Calculated properties

| Crystal | Symmetry | Functional | Bulk modulus by the RPA [GPa] |
|---|---|---|---|
| HfNb2Mo | Immm | the RPA on the bulk modulus (on r2SCAN's orbitals) | 169 |
| MgNi2Si2 | I4/mmm | the RPA on the bulk modulus (on r2SCAN's orbitals) | 121 |